Calculated properties

1. CNb2STe (space group P3m1): HSE06+D3(BJ) (remark: doubtful: it includes the strain energy of another functional's geometry) formation energy per atom -0.89 eV/atom